Calculated properties

At the r2SCAN level, Pt3S2SeOTe2 in Cm (remark: doubtful: it relaxed to a cell whose proportions differ from the given one's by over 8%) shows a formation energy of -0.37 eV/atom. At the LAK level, RuCo3Ni2 in P3m1 (remark: doubtful: it includes the strain energy of another functional's geometry) shows a formation energy of 0.10 eV/atom. At the r2SCAN level, Zr8Pt2CuNi in I4/mmm shows a formation energy of -0.47 eV/atom. According to HSE06, LaInOSe2 in Aem2 has a formation energy of -1.95 eV/atom. According to MS2, Ir2InGa in P4/mmm (remark: doubtful: it includes the strain energy of another functional's geometry) has a formation energy of -0.27 eV/atom. According to PBEsol, BaIn2 in Fd-3m has a formation energy of -0.50 eV/atom. At the PBEsol level, Ti3Pt2Si in P4/mmm shows a formation energy of -0.84 eV/atom. According to SevenNet-0 (machine-learned potential), Sr3Ca3SnS8 in R-3m has a formation energy of -1.79 eV/atom. At the PBEsol level, Hg3S2Te in R3m shows a formation energy of -0.14 eV/atom. At the HSE06 level, Ir2CuPt in Fm-3m shows a formation energy of 0.36 eV/atom. At the PBEsol level, ZrSc7Sb4 in I-42m shows a formation energy of -0.83 eV/atom. According to r²SCAN+D4, Mg2SeBr2 in P-3m1 has a formation energy of -1.74 eV/atom. According to SevenNet-l3i5 (machine-learned potential), Sc2FeCuCo4C2 in I4/mmm has a formation energy of -0.27 eV/atom. According to MS2, Pt5Cd in P4/mmm (remark: doubtful: it includes the strain energy of another functional's geometry) has a formation energy of -0.08 eV/atom. At the r2SCAN level, La3YSb4 in Cmmm shows a formation energy of -1.49 eV/atom. According to MACE-MPA-0 (machine-learned potential), TiZrZn2 in Fm-3m has a formation energy of -0.21 eV/atom.